Computed values

ZnBe2Se3 (Fdd2)
functional: r²SCAN+rVV10
mean electron mass: 0.38 m_e

Zr2Fe3Ni4 (C2/m, #12), (0 1 0) surface plane
functional: DFT (r2SCAN)
surface energy: 2.34 J/m2

CaLaGa3OS6 (P21)
functional: hybrid DFT (HSE06)
theoretical band gap: 3.81 eV

Ca3Ga2P4 (C2/c, #15), neutral Ga monovacancy (V_Ga)
functional: DFT (r2SCAN)
change of the net moment by a vacancy: 0.00 μB

ZnPdP2O7 (Imma, #74)
functional: hybrid DFT (HSE06)
theoretical band gap: 2.06 eV

Ag16BiGa7Al8Se32 (I-4, #82), wavelength: 800, thickness: 1000, diameter: 30, bias: 2, gap: own, bands: semilocal
functional: a photodiode's simulation (drift-diffusion, with HSEsol's gap and AMSET on r²SCAN's bands)
remark: for evenly absorbed light, since the calculation absorbs none
photodiode bandwidth: 1.57 GHz
saturation current density: 263.6 A/cm²

CuCd2GaTe4 (I-42m, #121)
functional: the study of doping limits (r²SCAN, against HSE06's band edges)
n-type doping limit below the conduction-band bottom: 0.366 eV
p-type doping limit above the valence-band top: 0.23 eV

ZnIn2GeN4 (Pmn2_1, #31)
functional: DFT (r2SCAN)
volume: 13.4 Å³/atom

Mn2VGe (Fm-3m, #225), (2 1 0) surface plane
functional: DFT (r2SCAN)
work function: 3.98 eV

SrCeO3 (Pnma)
functional: the study of doping limits (r²SCAN, against HSE06's band edges)
p-type doping limit above the valence-band top: 1.50 eV

LiSc3Te4 (I4/mmm, #139), (1 0 0) surface plane
functional: RPBE
adsorption energy of N by RPBE: 0.21 eV

CdAs2 (I4122), (411) surface, against: water
functional: r²SCAN+rVV10
remark: from the mean of two unlike faces
semilocal ionisation energy: 5.13 eV
semilocal electron affinity: 4.51 eV

Hf8TaTe7Se32 (C2/m, #12)
functional: vdW-DF-cx
energy of formation: -0.69 eV/atom

Ti2SiC (P6_3/mmc, #194), single fluorine impurity atom
functional: DFT (r2SCAN)
heat of solution of F on C's site: -2.03 eV
heat of solution of F on C's site at saturation: 2.53 eV
change of volume by one atom of F on C's site: 0.6 Å³

K2Ag2SnTe4 (Fmm2, #42), (0 1 0) surface plane
functional: r²SCAN+rVV10
ionization energy: 3.71 eV

2H-BaNiO3
functional: r²SCAN+U+rVV10
bulk modulus: 104 GPa

NaCu7P8N16 (I-4, #82)
functional: B3LYP
energy of formation: -0.19 eV/atom

Pt4Ag (I4/m, #87)
functional: DFT (r2SCAN)
energy of formation: 0.02 eV/atom

AgRuF7 (P2_1/c, #14)
functional: r²SCAN+rVV10
density: 4.65 g/cm³
energy above competing phases: -2 meV/atom
cohesive energy: 3.56 eV/atom

Zr6ZnGa (Pm-3), (321) surface
functional: DFT (r2SCAN)
surface energy: 1.84 J/m2

Ca4Fe3CrO10 (P21/c)
functional: r²SCAN+U
elongation of the equilibrium shape: 1.143
flatness of the equilibrium shape: 1.02
share of the equilibrium shape on its main form of face: 23 %
mean surface energy of the equilibrium shape: 1.35 J/m²
formation energy of a 5 nm particle: -2.408 eV per atom

Mg4Mn5Te3O18 (C2/c, #15), (1 1 -1) surface plane
functional: r²SCAN+U
surface energy: 1.05 J/m2

V2TeSe3 (Pm)
functional: r²SCAN+rVV10
barrier to sliding: 3.34 meV/Å²
barrier to sliding, at the harder gap if there are two: 3.34 meV/Å²

AgCrP2Se6 (C2/c)
functional: r²SCAN+rVV10
volume: 23.3 Å³/atom

Sc3Rh5B2 (P4/mbm, #127)
functional: DFT (r2SCAN)
surface energy of the lowest termination of the easiest face: 2.15 J/m²

Fe2VSe3 (P2_1/m, #11)
functional: DFT (r2SCAN)
net moment: 0.00 μB/atom

MnCoP (Pnma, #62), (1 1 2) surface plane
functional: DFT (r2SCAN)
surface energy: 1.69 J/m2

MnV2O5 (Cmcm)
functional: r²SCAN+U+rVV10
density: 3.77 g/cm³
energy above competing phases: 35 meV/atom

CuBe3S4 (I-42m, #121), (1 0 2) surface plane
functional: DFT (r2SCAN)
adsorption energy of whole H2O in r2SCAN: -1.25 eV

MgZn4O5 (P3m1, #156)
functional: DFT (r2SCAN)
density: 5.13 g/cm³
energy above competing phases: 22 meV/atom
cohesive energy: 4.04 eV/atom

LiBaB3S6 (Cc, #9), (0 0 1) surface plane
functional: DFT (r2SCAN)
remark: may be polar
surface energy: 0.21 J/m2

Ti2S (Pnnm, #58), O interstitial (O_i)
functional: DFT (r2SCAN)
binding energy of one added O atom: 4.91 eV
volume that one added O atom takes up: 1.8 Å³
change of the cell's net moment with one O atom added: 0.00 μB